Simulation summary

Compound & System & Method & Remark & Transition-state energy relative to the gas-phase reactant [eV] \\
\hline
dissociation of adsorbed Ru(CH2CHCHCH2)(CO)3 to adsorbed Ru(CH2CHCHCH2)(CO)2 and CO on the Ru(0001) surface with NH preadsorbed at a coverage of 7.5 nm⁻² & in-plane cell area 1.59 nm² & RPBE//rev-vdW-DF2 & the layer has a lower arrangement that the search missed & 0.24 \\
MoOCl4* → MoCl4* + O* on Mo(110) precovered with 5.3 CO/nm² & in-plane cell area 1.12 nm² & RPBE//rev-vdW-DF2 & the saddle has no imaginary mode on a rigid slab; the layer rearranges into a higher form than its reference, and a lower one may exist; any barrier to entering the layer is left out; further bonds break past the saddle; the top lies below the separated reactants or products & -3.01 \\